DFT-PBEsol predicts that a (001) surface slab of Nb2Co7 (~12 Å thick, outermost Co replaced by Ni) has a net moment of 0.53 μB per atom.
BEEF-vdW gives Fe4Ga3Ge (P4/mmm) a net moment of 0.19 μB per atom.
DFT-HSE06 predicts that the (11-20) surface of AgCuF6 (R-3) (slab thickness = 13.1 Å) has a net moment of 0.00 μB per atom.
rVV10+SOC gives a sheet of NpO2F2 (R-3m) (3 layers) a net moment of 0.16 μB per atom.
DFT-PBEsol predicts that TaW2Co12 (I4/m) has a net moment of 0.69 μB per atom.
DFT-PBEsol predicts that Pd4Ni5 (I4/mmm) has a net moment of 0.54 μB per atom.
LDA+U predicts that TiRuTaVO8 (Imm2) (remark: doubtful: the run may have ended in a false, metastable or unconverged electronic or spin state) has a net moment of 0.00 μB per atom.
BEEF-vdW gives manganese gallate (C2/m) (remark: not the ground state) a net moment of 0.71 μB per atom.
DFT-r2SCAN gives a (010) surface slab of iron(II) pyrophosphate (~12 Å thick) a net moment of 0.73 μB per atom.
DFT-PBEsol gives the (1 1 0) surface of NbRu2Fe (P4/mmm) (slab thickness = 11.0 Å) a net moment of 0.96 μB per atom.
PBEsol+SOC predicts that the (110) surface of PuRu (Pm-3m) (7.0 Å film) (remark: doubtful) has a net moment of 1.95 μB per atom.
DFT-r2SCAN gives the (001) surface of LiFeSi2O6 (C2/c) (9.9 Å film) (remark: not the ground state) a net moment of 0.50 μB per atom.
DFT-r2SCAN gives the (110) surface of CoPtZn2 (Fm-3m) (6.2 Å film) a net moment of 0.45 μB per atom.
HSE03 predicts that Rb4IrO4 (C2/m) has a net moment of 0.33 μB per atom.
DFT (LDA) gives the (11-20) surface of InCrO2 (R-3m) (slab thickness = 7.5 Å) a net moment of 0.72 μB per atom.
LDA (VWN) gives Co3Zn (P4/mmm) a net moment of 1.08 μB per atom.